Calculated properties

Within r²SCAN+rVV10, the etch step (*O)2SiF2 + HF(g) + H2O(g) → (*O)SiF3 + *OH + H2O(g) (HF breaking the Si-O back bond, with H2O as the proton's relay; once the site has reacted with 1 HF) on OH-covered amorphous SiO2 (4.1 nm⁻²) (at a site where one Si atom starts bonded to F at 1.57, F at 1.57, O at 1.61, O at 1.61 Å, 1.45 nm² cell) (remark: not checked against measurements; one patch of a glass that a learned potential made; one site of one small amorphous model; the surface is metastable, as it has a lower form) is found to have a co-adsorption energy of both molecules before reaction (negative if bound) of -1.41 eV, a ΔEr from isolated reactants to desorbed products of -0.64 eV, a reaction energy from the separated reactants to the adsorbed products, before desorption of -1.42 eV and an E_des(product) of 0.78 eV.